Calculations on the Ti–Y complex (Ti_Al–Y_Al) in 2H-AlN (charge 0, spin 1/2, about Cs symmetry, nucleus: N with 3 Al at 1.90 to 1.92 Å, 1 Ti at 2.05 Å and 1 Y at 2.90 Å, 2.05 Å from the atom with the most spin) with r2SCAN on HSE06 geometries yield a quadrupole coupling eQVzz/h of ¹⁴N of -0.62 MHz and a net spin on the atom (in its Voronoi cell) of 0.037 electrons.